r²SCAN predicts that Co2Ni5Cu [#71] has a ρλ along the worst axis of 13.7 ×10⁻¹⁶ Ω m² and a spin polarization of the current of 71 %.
r²SCAN predicts that La2PdSi3 [#191] has a ρλ along the worst axis of 23.0 ×10⁻¹⁶ Ω m².
r²SCAN predicts that YRhZn [#62] has a ρλ along the worst axis of 27.3 ×10⁻¹⁶ Ω m².
r²SCAN gives MnNi2Pt6 [#12] a ρλ along the worst axis of 27.4 ×10⁻¹⁶ Ω m².
r²SCAN predicts that Y3Ni3Cu [#63] has a ρλ along the worst axis of 44.0 ×10⁻¹⁶ Ω m².
r²SCAN predicts that GdPaMn4Si4 [#123] has a ρλ along the worst axis of 31.6 ×10⁻¹⁶ Ω m² and a spin polarization of the current of -2 %.
r²SCAN predicts that Ni5Cu2Ga [#139] has a ρλ along the worst axis of 12.7 ×10⁻¹⁶ Ω m² and a spin polarization of the current of 56 %.
r²SCAN gives YSc4Zn5 [#123] a ρλ along the worst axis of 18.4 ×10⁻¹⁶ Ω m².
r²SCAN predicts that Fe3Ni12Rh [#123] has a ρλ along the worst axis of 11.5 ×10⁻¹⁶ Ω m² and a spin polarization of the current of 68 %.
r²SCAN gives ScMg2Zn9 [#166] a ρλ along the worst axis of 17.5 ×10⁻¹⁶ Ω m².
r²SCAN predicts that MgZr3C [#63] has a ρλ along the worst axis of 32.2 ×10⁻¹⁶ Ω m².
r²SCAN predicts that Zr3Fe4Ge2 [#189] has a ρλ along the worst axis of 36.1 ×10⁻¹⁶ Ω m².
r2SCAN+rVV10 predicts that NiCrTe2 [#14] has a ρλ along the worst axis of 185 ×10⁻¹⁶ Ω m².
r²SCAN gives NaIrIn5 [#123] a ρλ along the worst axis of 15.7 ×10⁻¹⁶ Ω m².
r²SCAN predicts that Zr2GaP [#63] has a ρλ along the worst axis of 27.9 ×10⁻¹⁶ Ω m².
r²SCAN gives Pd6CuZn3 [#11] a ρλ along the worst axis of 22.7 ×10⁻¹⁶ Ω m².